Computed values

r²SCAN predicts that Hf2Zn3Ga3 in Pmmm has a mean interband ε2 from 800 to 2500 nm of 10.
r²SCAN gives Mg15In4Sn in P4/mmm a plasma frequency of 6.75 eV, a rms Fermi velocity of 10.2 ×10⁵ m/s, a resistivity times mean free path of 11.5 ×10⁻¹⁶ Ω m², a lowest plasma frequency of 6.22 eV, a highest plasma frequency of 7.00 eV and a resistivity times mean free path along best axis of 10.8 ×10⁻¹⁶ Ω m².
r²SCAN predicts that SrMg2Ag4 in I4/mmm has a resistivity times mean free path along worst axis of 15.5 ×10⁻¹⁶ Ω m².
r²SCAN predicts that La2Ir3PdSb4 in P-4m2 has a nearest neighbours (Ir–Sb) of 2.60 Å, a nearest neighbours (Pd–Sb) of 2.68 Å and a nearest neighbours (La–Ir) of 3.45 Å.
r2SCAN+rVV10 predicts that Sc5SbTe4 in I4/m has a permittivity at 633 nm (ε1) of 3.6 and a permittivity at 633 nm (ε2) of 5.0.
r²SCAN predicts that BaScGe in P4/nmm has a states at the Fermi level per eV per atom of its element (Ba 5d) of 0.51, a states at the Fermi level per eV per atom of its element (Sc 3d) of 0.52, a states at the Fermi level per eV per atom of its element (Ge 4s) of 0.005 and a states at the Fermi level per eV per atom of its element (Ge 4p) of 0.055.
r²SCAN predicts that UPd5Al2 in I4/mmm has a wavelength (dip in reflectance) of 620 nm and a reflectance (dip in reflectance) of 44 %.
r²SCAN gives Ag2Au7 in P-62m a calculated band gap of 0.00 eV.
r²SCAN predicts that Tm5Si2Sb2 in Cmce has an interband ε2 (0.5 eV) of 28, an interband ε2 (0.75 eV) of 16, an interband ε2 (1 eV) of 20, an interband ε2 (1.25 eV) of 14, an interband ε2 (1.5 eV) of 13 and an interband ε2 (2 eV) of 16.
r²SCAN predicts that CaNiH3 in Pm-3m has a field gradient Vzz (Ca) of 0.00 ×10²¹ V/m², a field gradient Vzz (Ni) of 0.00 ×10²¹ V/m², a field gradient Vzz (H) of 0.40 ×10²¹ V/m², a field gradient's asymmetry (H) of 0.00, a quadrupole coupling size (H) of 0.028 MHz and a highest NQR line (H) of 0.021 MHz.
r2SCAN shifted to the HSE06 gap gives KNa3Al4Ge4O16 in P21 a refractive index at long wavelengths of 1.58, an electronic permittivity of 2.50, a refractive index at 589 nm of 1.59, a birefringence at long wavelengths of 0.007, a birefringence at 589 nm of 0.007 and a Abbe number of 59.
r²SCAN gives FePa4O10 in I4/m a net moment of 0.07 μB per atom.